Computed values

With r2SCAN+rVV10//rev-vdW-DF2, we obtain for the reaction dmap* → CH3N(CH2)CH2CH(CH3)O* + H* on Ni-terminated δ-Ni2Si(100) (axes b < a < c) (dmap: 1-dimethylamino-2-propoxide) (remark: the same calculation in rev-vdW-DF2 missed its lab check) a transition-state energy relative to the adsorbed reactant of 1.00 eV.
Calculations on the reaction MoH2(Cp)* → MoH(Cp)* + H* on Mo(111) with optB88-vdW//rev-vdW-DF2 (remark: the same calculation in rev-vdW-DF2 missed its lab check) yield a transition-state energy relative to the adsorbed reactant of 0.12 eV.
Calculations on CCCCC* dissociation into CCCC* and C* on Ir(211) with r2SCAN+rVV10//rev-vdW-DF2 (remark: the same calculation in rev-vdW-DF2 missed its lab check) yield a transition-state energy relative to the adsorbed reactant of 1.38 eV.
Calculations on the loss of one H atom from adsorbed N(CH3)3 to the Al/Rh-terminated RhAl(110) surface, leaving CH3N(CH2)CH3* and H* with optB88-vdW//rev-vdW-DF2 (remark: the same calculation in rev-vdW-DF2 missed its lab check) yield a transition-state energy relative to the adsorbed reactant of 0.93 eV and a transition-state energy relative to the gas-phase reactant of -0.19 eV.
With rev-vdW-DF2, we obtain for the loss of one I atom from adsorbed AlHI to the Al/Sc-terminated Al3Sc(111) surface, leaving AlH* and I* (remark: this method missed its lab check) a transition-state energy relative to the adsorbed reactant of 0.09 eV.
Calculations on H atom transfer from adsorbed CH3CHC to the Si-terminated TaSi2(10-12) surface, leaving CH2CHC* with r2SCAN+rVV10//rev-vdW-DF2 (remark: the same calculation in rev-vdW-DF2 missed its lab check) yield a transition-state energy relative to the adsorbed reactant of 0.99 eV.
With RPBE//rev-vdW-DF2, we obtain for the reaction CHOH* → COH* + H* on Si-terminated CoSi2(111) a transition-state energy relative to the adsorbed reactant of 1.20 eV.
Calculations on the reaction RuCp2* → Ru(Cp)* + (Cp)* on Ru(0001) precovered with 5.0 O per nm² (1.59 nm² cell) with optB88-vdW//rev-vdW-DF2 (remark: the same calculation in rev-vdW-DF2 missed its lab check on clean surfaces' barriers; DFT didn't follow the whole path) yield a transition-state energy relative to the adsorbed reactant of 1.46 eV and a transition-state energy relative to the gas-phase reactant of 0.35 eV.
With r2SCAN+rVV10//rev-vdW-DF2, we obtain for the reaction Mo((CH3)3CNH)((CH3)3CN)(NH2)* → Mo((CH3)3CN)(NH2)* + (CH3)3CNH* on Mo/N-terminated β-Mo2N(001) (remark: the same calculation in rev-vdW-DF2 missed its lab check; the program warned about an electronic state) a transition-state energy relative to the adsorbed reactant of 0.69 eV.
With RPBE//rev-vdW-DF2, we obtain for the reaction Cu(hfac)(vtms)* → Cu(hfac)* + vtms* on Al-terminated θ-CuAl2(001) (hfac: hexafluoroacetylacetonate, vtms: vinyltrimethylsilane, SiC5H12) (remark: it probably has a faster way to split; only an estimate, as no saddle converged) a transition-state energy relative to the adsorbed reactant of 0.96 eV and a transition-state energy relative to the gas-phase reactant of -0.28 eV.
With r2SCAN+rVV10//rev-vdW-DF2, we obtain for PF2O* dissociation to PFO* + F* at the (111) surface of rhodium (remark: the same calculation in rev-vdW-DF2 missed its lab check; the slab's lower magnetic state isn't used) a transition-state energy relative to the adsorbed reactant of 1.19 eV.
Calculations on the reaction Ti(CH3CH(CH3)O)3(CH3C(CH3)O)* → Ti(CH3CH(CH3)O)3* + CH3C(CH3)O* on Si-terminated C49-TiSi2(021) (axes a < c < b) with optB88-vdW//rev-vdW-DF2 (remark: the same calculation in rev-vdW-DF2 missed its lab check; the barrier may be too low, as DFT didn't follow the whole path) yield a transition-state energy relative to the adsorbed reactant of 1.36 eV.